r2SCAN+U+rVV10 gives Co2B2O5 (space group P-1) a heat of formation of -2.04 eV per atom.
r2SCAN meta-GGA predicts that Ba5 Ga1 Pb1 Pd1 (space group Fmmm) has a heat of formation of -0.54 eV per atom.
GGA-PBE predicts that Nb1 Pt1 Si1 (space group Pnma) has a heat of formation of -0.81 eV per atom.
r2SCAN meta-GGA predicts that 2H-NaTaS$_2$ has a heat of formation of -1.37 eV per atom.